Computed values

At the LDA level, the (121) surface of Ni3B (space group Pnma) (no spin) shows an E_surf of 3.0 J m-2. According to r²SCAN, a (11-23)-oriented LaCo4B surface (space group P6/mmm) has an E_surf of 1.8 J m-2. At the LDA level, a (21-32)-oriented CaGa5 surface (space group P6/mmm) shows an E_surf of 0.6 J m-2. At the r²SCAN+rVV10 level, a (121)-oriented Ag2GeTeS2 surface (space group Imm2) shows an E_surf of 0.5 J m-2. According to r²SCAN, a (112)-oriented LaPdCuSi2 surface (space group I-4m2) has an E_surf of 1.3 J m-2. According to r²SCAN+rVV10, a (001)-oriented Pb18TiSnO22 surface (space group I4) has an E_surf of 0.4 J m-2. At the r²SCAN level, a (111)-oriented Pr2CuGa7 surface (space group P4mm) shows an E_surf of 0.9 J m-2. According to r²SCAN, a (100)-oriented MgHgSi2P4 surface (space group I-4) has an E_surf of 1.0 J m-2. According to LDA, the (310) surface of Nb3Te (space group Pm-3n) has an E_surf of 2.2 J m-2. At the GGA-PBEsol level, the (0001) surface of La7GaTi8Sb8O48 (space group P312) shows an E_surf of 1.0 J m-2. At the r²SCAN level, a (211)-oriented Tl2Ti2O7 surface (space group Fd-3m) shows an E_surf of 0.8 J m-2. At the r²SCAN level, a (110)-oriented FeNi7 surface (space group Fm-3m) shows an E_surf of 2.6 J m-2. At the r²SCAN level, the (11-1) surface of BiScS2 (space group P21/m) shows an E_surf of 0.4 J m-2. According to r²SCAN+rVV10, a (100)-oriented AgCdAlTe3 surface (space group Cm) (remark: may be polar) has an E_surf of 0.4 J m-2. According to r²SCAN+rVV10, a (11-20)-oriented Sc3Si5 surface (space group P-62m) has an E_surf of 1.4 J m-2. According to r²SCAN, a (0001)-oriented AlB2-type YB2 surface (space group P6/mmm) has an E_surf of 2.8 J m-2.